Calculated properties

formula  system  functional  remark  result
non-crystalline In–Ga–Zn oxide with [In]:[Ga]:[Zn] = 1:1:2  Zn atom (bonded to 4 O; 2.35 Å from the defect) at an O vacancy holding one H (charge -1; as H on metal; the missing O was bonded to 1 In, 1 Ga and 2 Zn; nearest metals In at 1.7 Å, In at 2.1 Å, Zn at 2.2 Å, Ga at 2.7 Å and Zn at 3.2 Å)  LAK on r2SCAN geometries  such values missed their lab check; a learned potential made the glass; metals trap two of the electrons, and in HSE06 such forms are almost never as stable as charge +1; includes a lasting rearrangement of the glass  quadrupole coupling C_Q of ⁶⁷Zn 30.3 MHz
amorphous In-Ga-Zn oxide (In:Ga:Zn = 2:1:1)  Zn atom (bonded to 3 O; 2.82 Å from the defect) at interstitial H (charge -1; as a hydroxyl; nearest metals In at 2.6 Å, In at 2.7 Å, Zn at 2.8 Å, Ga at 2.8 Å and Zn at 3.2 Å)  HSE06 on r2SCAN geometries  such values missed their lab check; a learned potential made the glass; it may ionize in a larger cell; metals trap two of the electrons, and in HSE06 such forms are almost never as stable as charge +1  quadrupole coupling C_Q of ⁶⁷Zn 48.5 MHz
non-crystalline In–Ga–Zn oxide with [In]:[Ga]:[Zn] = 1:3:2  Zn atom (bonded to 4 O; 3.52 Å from the defect) at an O vacancy holding one H (charge +1; as H on metal; the missing O was bonded to 3 Ga; nearest metals Ga at 1.7 Å, Ga at 1.9 Å, Ga at 2.0 Å, Zn at 3.5 Å and Zn at 3.5 Å)  r2SCAN meta-GGA  such values missed their lab check; a learned potential made the glass; the sign means little, as η is near 1  quadrupole coupling C_Q of ⁶⁷Zn -6.5 MHz; field-gradient asymmetry η 0.96
non-crystalline In–Ga–Zn oxide with [In]:[Ga]:[Zn] = 1:3:6  Zn atom (bonded to 4 O; 3.68 Å from the defect) at an O vacancy holding one H (charge -1; as H on metal; the missing O was bonded to 1 Ga and 3 Zn; nearest metals Ga at 1.8 Å, Zn at 1.9 Å, Zn at 2.2 Å, Zn at 2.6 Å and Zn at 3.3 Å)  LAK on r2SCAN geometries  such values missed their lab check; a learned potential made the glass; metals trap two of the electrons, and in HSE06 such forms are almost never as stable as charge +1; the sign means little, as η is near 1  quadrupole coupling C_Q of ⁶⁷Zn -18.6 MHz
a-GaZnO (Ga:Zn = 2:1)  Zn atom (bonded to 4 O; 3.22 Å from the defect) at interstitial H (charge -1; as H on metal; nearest metals Ga at 1.6 Å, Zn at 1.8 Å, Ga at 2.9 Å, Ga at 3.2 Å and Zn at 3.2 Å)  r2SCAN meta-GGA  such values missed their lab check; a learned potential made the glass; usually not the lowest form at this charge; includes a lasting rearrangement of the glass  quadrupole coupling C_Q of ⁶⁷Zn 17.8 MHz; field-gradient asymmetry η 0.74
a-InGaZnO<sub>4</sub> obtained at a quenching rate of 270 K ps⁻¹  Zn atom (bonded to 4 O at 1.92 to 1.97 Å), defect-free, melt-quenched sample 2  HSE06 on r2SCAN geometries  such values missed their lab check; a learned potential made the glass; the sign means little, as η is near 1  quadrupole coupling C_Q of ⁶⁷Zn 14.9 MHz
amorphous In-Ga-Zn oxide (In:Ga:Zn = 3:1:1)  Zn atom (bonded to 4 O; 2.71 Å from the defect) at interstitial H (charge -1; as a hydroxyl; nearest metals Ga at 2.4 Å, Zn at 2.7 Å, Ga at 2.8 Å, Zn at 2.8 Å and Zn at 3.0 Å)  LAK on r2SCAN geometries  such values missed their lab check; a learned potential made the glass; it may ionize in a larger cell; metals trap two of the electrons, and in HSE06 such forms are almost never as stable as charge +1; includes a lasting rearrangement of the glass  quadrupole coupling C_Q of ⁶⁷Zn -15.5 MHz
non-crystalline In–Ga–Zn oxide with [In]:[Ga]:[Zn] = 1:4:1  Zn atom (bonded to 4 O; 3.99 Å from the defect) at interstitial H (charge +1; as a hydroxyl; nearest metals Ga at 2.5 Å, Zn at 2.5 Å, In at 3.0 Å, Ga at 3.4 Å and In at 3.4 Å)  r2SCAN meta-GGA  such values missed their lab check; a learned potential made the glass; the sign means little, as η is near 1  quadrupole coupling C_Q of ⁶⁷Zn 32.9 MHz; field-gradient asymmetry η 0.98
amorphous Ga-Zn oxide (Ga:Zn = 1:2)  Zn atom (bonded to 4 O; 2.69 Å from the defect) at interstitial H (charge +1; as a hydroxyl; nearest metals Zn at 2.5 Å, Zn at 2.7 Å, Zn at 2.8 Å, Ga at 2.8 Å and Ga at 3.1 Å)  r2SCAN meta-GGA  such values missed their lab check; a learned potential made the glass; includes a lasting rearrangement of the glass  quadrupole coupling C_Q of ⁶⁷Zn 14.7 MHz; field-gradient asymmetry η 0.41
amorphous Ga-Zn oxide (Ga:Zn = 1:1)  Zn atom (bonded to 4 O; 3.94 Å from the defect) at interstitial H (charge +1; as a hydroxyl; nearest metals Ga at 2.4 Å, Ga at 2.4 Å, Ga at 2.9 Å, Ga at 3.1 Å and Ga at 3.7 Å)  LAK on r2SCAN geometries  such values missed their lab check; a learned potential made the glass  quadrupole coupling C_Q of ⁶⁷Zn 27.8 MHz
non-crystalline In–Ga–Zn oxide with [In]:[Ga]:[Zn] = 1:1:4  Zn atom (bonded to 4 O at 1.87 to 2.04 Å), defect-free, melt-quenched sample 3  LAK on r2SCAN geometries  such values missed their lab check; a learned potential made the glass; the sign means little, as η is near 1  quadrupole coupling C_Q of ⁶⁷Zn -20.1 MHz
non-crystalline In–Ga–Zn oxide with [In]:[Ga]:[Zn] = 4:2:3  Zn atom (bonded to 5 O; to 4 O without the defect; 2.40 Å from the defect) at interstitial H (charge -1; as a hydroxyl; nearest metals Zn at 2.4 Å, Zn at 2.4 Å, Ga at 2.5 Å, Zn at 2.6 Å and Ga at 2.8 Å)  HSE06 on r2SCAN geometries  such values missed their lab check; a learned potential made the glass; it may ionize in a larger cell; metals trap two of the electrons, and in HSE06 such forms are almost never as stable as charge +1  quadrupole coupling C_Q of ⁶⁷Zn 20.5 MHz
a-InZnO (In:Zn = 1:2)  Zn atom (bonded to 4 O at 1.95 to 2.13 Å), defect-free, melt-quenched sample 1  r2SCAN with semicore states  such values missed their lab check; a learned potential made the glass  quadrupole coupling C_Q of ⁶⁷Zn 23.9 MHz
amorphous In-Ga-Zn oxide (In:Ga:Zn = 2:1:2)  Zn atom (neighbours O at 1.89, 1.91, 1.94 and 2.01 Å; nearest metal Ga at 2.86 Å; 3.48 Å from the defect) at an O vacancy (charge +2; the missing O was bonded to 1 In and 3 Zn; nearest metals Zn at 1.8 Å, Zn at 2.7 Å, In at 3.1 Å, Zn at 3.5 Å and Ga at 3.6 Å)  LAK on r2SCAN geometries  such values missed their lab check; a learned potential made the glass; includes a lasting rearrangement of the glass  quadrupole coupling C_Q of ⁶⁷Zn 20.6 MHz; field-gradient asymmetry η 0.27
a-GaZnO (Ga:Zn = 1:5)  Zn atom (bonded to 3 O; to 4 O without the defect; 2.41 Å from the defect) at an O vacancy holding two H (charge +2; as one H on metal and a hydroxyl; the missing O was bonded to 2 Ga and 1 Zn; nearest metals Ga at 1.4 Å, Zn at 1.9 Å, Ga at 2.3 Å, Zn at 3.6 Å and Zn at 3.6 Å)  LAK on r2SCAN geometries  such values missed their lab check; a learned potential made the glass; includes a lasting rearrangement of the glass  quadrupole coupling C_Q of ⁶⁷Zn 52.1 MHz
non-crystalline In–Ga–Zn oxide with [In]:[Ga]:[Zn] = 3:1:2  Zn atom (bonded to 4 O; 2.48 Å from the defect) at interstitial H (charge -1; as a hydroxyl; nearest metals Zn at 2.5 Å, Ga at 2.6 Å, Zn at 2.6 Å, Zn at 2.6 Å and In at 2.7 Å)  HSE06 on r2SCAN geometries  such values missed their lab check; a learned potential made the glass; it may ionize in a larger cell; metals trap two of the electrons, and in HSE06 such forms are almost never as stable as charge +1; includes a lasting rearrangement of the glass  quadrupole coupling C_Q of ⁶⁷Zn -26.8 MHz
a-InZnO (In:Zn = 1:5)  Zn atom (bonded to 3 O; to 4 O without the defect; 2.38 Å from the defect) at an O vacancy (charge 0; the missing O was bonded to 1 In and 4 Zn; nearest metals Zn at 1.7 Å, Zn at 1.7 Å, In at 2.3 Å, Zn at 2.3 Å and Zn at 2.4 Å)  LAK on r2SCAN geometries  such values missed their lab check; a learned potential made the glass; it may ionize in a larger cell  quadrupole coupling C_Q of ⁶⁷Zn 49.8 MHz
non-crystalline In–Ga–Zn oxide with [In]:[Ga]:[Zn] = 2:1:3  Zn atom (bonded to 5 O; to 4 O without the defect; 2.91 Å from the defect) at interstitial H (charge -1; as a hydroxyl; nearest metals Zn at 2.5 Å, Zn at 2.6 Å, In at 2.7 Å, In at 2.9 Å and Zn at 2.9 Å)  LAK on r2SCAN geometries  such values missed their lab check; a learned potential made the glass; it may ionize in a larger cell; metals trap two of the electrons, and in HSE06 such forms are almost never as stable as charge +1  quadrupole coupling C_Q of ⁶⁷Zn 21.5 MHz
a-InZnO (In:Zn = 1:1)  Zn atom (bonded to 4 O; 3.98 Å from the defect) at an O vacancy holding one H (charge +1; as H on metal; the missing O was bonded to 2 In and 1 Zn; nearest metals In at 2.0 Å, Zn at 2.1 Å, In at 2.2 Å, In at 3.1 Å and Zn at 3.7 Å)  HSE06 on r2SCAN geometries  such values missed their lab check; a learned potential made the glass  quadrupole coupling C_Q of ⁶⁷Zn 10.9 MHz
non-crystalline In–Ga–Zn oxide with [In]:[Ga]:[Zn] = 2:2:1  Zn atom (neighbours O at 1.93, 1.96, 1.99 and 2.08 Å; nearest metal Ga at 2.87 Å; 2.43 Å from the defect) at interstitial H (charge +1; as a hydroxyl; nearest metals Zn at 2.4 Å, In at 2.6 Å, In at 2.7 Å, Zn at 2.8 Å and Ga at 2.9 Å)  r2SCAN meta-GGA  such values missed their lab check; a learned potential made the glass  quadrupole coupling C_Q of ⁶⁷Zn 19.2 MHz; field-gradient asymmetry η 0.63